Computed values

Task: estimate the DFT-r2SCAN result for Hf4CrC2N3 in I4mm (remark: not the ground state).
Answer: D(E) averaged from about 0.2 eV below to about 0.2 eV above EF 0.227 states/eV per atom, spin polarization around the Fermi energy 7.05 % and largest local magnetic moment (spin contribution) 2.445 μ_B

Q: What does DFT (LDA) give for WCo2Pt in I4/mmm (at 5 GPa)?
A: The D(E) averaged from about 0.4 eV below to about 0.4 eV above EF is 1.151 states/eV per atom and the largest local magnetic moment (spin contribution) is 0.000 μ_B.

Q: What does vdW-DF-C09 give for RbLiH2Br2Cl2 in C2 (ordered, space group C2, 44% unlike pairs) (remark: doubtful: it includes the strain energy of another functional's geometry)?
A: The energy difference ΔE with respect to the C2 arrangement having 67% dissimilar-atom pairs is 11.23 meV per atom.

Q: What does DFT-r2SCAN give for AgRu2Al3In in Amm2 ((001) plane strained biaxially by +3.6%)?
A: The longest center-to-vertex distance in the Ag coordination polyhedron is 3.394 Å and the strain along the (001) plane normal is -3.512 %.

Q: What does PET-OMat-S (machine-learned potential) give for SrPt2Zn3 in Cmcm?
A: The atomic volume is 19.5 Å^3/atom.

Task: estimate the r²SCANh result for ilmenite-type CuVO3 in R-3 (ε_[0001] = +1.5%, uniaxial).
Answer: calculated VBM–CBM gap 1.26 eV

Q: What does DFT-r2SCAN give for LaSH in P-6m2?
A: The calculated min. direct gap is 2.900 eV.

Q: What does DFT (LDA) give for Na2ScRuO6 in Fm-3m?
A: The D(E) averaged from about 0.2 eV below to about 0.2 eV above EF is 0.304 states/eV per atom.